Simulation summary

r2SCAN gives Y3GeS2 (P-3m1) a theoretical band gap of 0.00 eV.
HSE06+D3(BJ) gives HfPt3S8 (P-3m1) (-1.5% biaxial strain in the (0001) plane) a theoretical band gap of 0.50 eV.
HSE06 gives MgTiAuZn (F-43m) a theoretical band gap of 0.00 eV.
r2SCAN gives Ta2ZrN3 (Ima2) (on the lattice of Ta2NbN3) a theoretical band gap of 0.00 eV.
HSE06 predicts that ordered Mg0.75Hg0.25O (Imm2) has a theoretical band gap of 2.17 eV.
r2SCAN predicts that ordered In0.2Ga0.8Sb (R3m) (remark: doubtful: the gap is so narrow that the bands may be crossed or inverted) has a theoretical band gap of 0.06 eV.
HSE06 gives ordered Cd0.75Hg0.25Se (R3m) a theoretical band gap of 0.88 eV.
r2SCAN gives ZrSnO4 (zirconium tin oxide) (Pc) a theoretical band gap of 3.75 eV.
HSE06 gives Ta2ZrMoP4 (tantalum zirconium molybdenum phosphide) (Pmm2) (on the lattice of Ta2NbMoP4) a theoretical band gap of 0.00 eV.
r2SCAN predicts that AlBP2 (P-4m2) (on the lattice of AlBAs2) has a theoretical band gap of 1.14 eV.
r2SCAN predicts that Heusler Co2GaHf (-3% uniaxial strain along [111], other dimensions held) has a theoretical band gap of 0.00 eV.
HSE06 gives Al5As4N (Imm2) (on the lattice of Ga5NAs4) a theoretical band gap of 0.56 eV.
HSE06 gives KNaCu2Se2 (P-3m1) a theoretical band gap of 1.22 eV.
HSE06 predicts that As2Ga3InN2 (P3m1) has a theoretical band gap of 0.00 eV.
HSE06 predicts that Ta2O5 (tantalum oxide) (Pmmn) (-3% uniaxial strain along [010]) has a theoretical band gap of 3.99 eV. Experiment gives unstrained Ta2O5 (phase not stated) a band gap of 4.0 eV (approximate).
SCAN0 gives Hg2S5SeZn4 (R3m) a theoretical band gap of 2.38 eV.
PBEsol+SOC predicts that GeS5Sr4 (I4) has a theoretical band gap of 2.35 eV.
WC gives Sc5YO9 (P31m) a theoretical band gap of 3.48 eV.
revM06 predicts that MgTiN2 (R-3m) has a theoretical band gap of 3.03 eV.
DD-RSH-CAM gives AuGaS2 (P42/m) (on the lattice of AuAlS2) a theoretical band gap of 4.60 eV.
LDA predicts that Ag6InSb (silver indium antimonide) (P-6m2) has a theoretical band gap of 0.00 eV.
HSE06 gives Co2B (cobalt boride) (I4/mcm) (+0.8% biaxial strain in the (001) plane) a theoretical band gap of 0.00 eV. As measured, unstrained Co2B (I4/mcm) has a band gap of 0 eV (a metal, no gap).
HSE06 gives CoNi2PtTi2Zn2 (C222) a theoretical band gap of 0.00 eV.
HISS gives rhombohedral S (at 1 GPa) a theoretical band gap of 3.70 eV. In experiments on S (orthorhombic, Fddd) at ambient pressure, the band gap is 2.6 eV.
PBEsol predicts that ZrTi2C (zirconium titanium carbide) (C2/m) has a theoretical band gap of 0.00 eV.
HSE06 predicts that Ag2CdSnSe4 (silver cadmium tin selenide) (Pm) has a theoretical band gap of 0.17 eV.
AM05 predicts that Ta2Hf2MoP5 (tantalum hafnium molybdenum phosphide) (P-6m2) (on the lattice of Ta2Nb2MoP5) has a theoretical band gap of 0.00 eV.
HSEsol predicts that AgSi (silver silicide) (Immm) has a theoretical band gap of 0.00 eV.
rVV10 predicts that C2INO (P-1) (at 8 GPa) has a theoretical band gap of 0.60 eV.
GW (G0W0 from r2SCAN) predicts that ordered In0.25Ga0.75As (Pm) has a theoretical band gap of 0.85 eV. In the lab, In0.25Ga0.75As (alloy, F-43m) shows a band gap of 1.18 eV (film, strained on GaAs, optical measurement).
sX-LDA predicts that 1T-HfSe2 (P-3m1) (+2% uniaxial strain along [0001]) has a theoretical band gap of 0.74 eV. When unstrained HfSe2 (CdI2 type, P-3m1) is measured, the band gap is 1.13 eV (indirect, optical absorption).
HSE06 predicts that ordered Mo0.75W0.25O3 (Cm) (+2.4% biaxial strain in the (001) plane) has a theoretical band gap of 2.87 eV.